Calculations on AlInN2 in Cm (+0.75% (001) biaxial strain) with DFT (LDA) yield a calculated E_g^dir of 1.228 eV. As measured, Al0.5In0.5N (alloy, wurtzite, P63mc) has an optical gap of 2.56 eV (film, sputtered on sapphire, degenerate n-type 10^20-10^21 cm-3, Burstein-Moss shifted).
With DFT-PBEsol, we obtain for V2CN in P-3m1 an average volume per atom of 8.7 Å³ per atom.
Calculations on MnNiP in P-62m with DFT-PBE yield an average volume per atom of 11.4 Å³ per atom.
With MACE-MPA-0 (machine-learned potential), we obtain for VMoN2 in P-6m2 (remark: without LO-TO splitting) an ω_max(Γ) of 569 cm-1.
With DFT-r2SCAN, we obtain for Cr2ZrO5 in Cmcm a largest single-site spin moment (m_max) of 2.900 μ_B.
With PET-OMat-S (machine-learned potential), we obtain for RuRhCo in Imm2 a lowest zone-centre optic mode frequency (negative when imaginary) of 157.7 cm-1.
Calculations on LiC in P-6m2 with WC (remark: doubtful: it includes the strain energy of another functional's geometry) yield an energy relative to the Immm phase of 1531 meV/atom.
Calculations on InGaAl4N6 in Cm (-0.8% (100) biaxial strain) with HSE06@PBE yield a calculated E_g^dir of 3.730 eV.